Computed values

tetragonal AlGaCdSiAs$_4$ [I$\bar{4}$] by an optimally tuned hybrid (PBE-based, with a spin-orbit correction) => calculated lowest direct band gap minus fundamental band gap from the optimally tuned hybrid 0.00 eV
rhombohedral In$_3$CdAsSe$_4$ [R3m] by an optimally tuned hybrid (PBE-based, with a spin-orbit correction) => calculated lowest direct band gap minus fundamental band gap from the optimally tuned hybrid 0.00 eV
tetragonal palladium sulfide by an optimally tuned hybrid (PBE-based, with a spin-orbit correction) => calculated lowest direct band gap minus fundamental band gap from the optimally tuned hybrid 0.13 eV